Crystal  Symmetry  System  Method  Remark  Result
ZnCd5Te6  P3m1  +0.75% equibiaxial strain in (11-20)  PET-OMAD-S (machine-learned potential)  -  strain energy E_s 0.792 meV per atom; mean in-plane stress σ_∥ (positive = tensile) 0.504 GPa
ZnK6S4  P63mc  uniaxial strain ∥ [11-20]: +0.75%  LDA  doubtful  direction-averaged hole mass m_h (harmonic mean) 1.243 m_e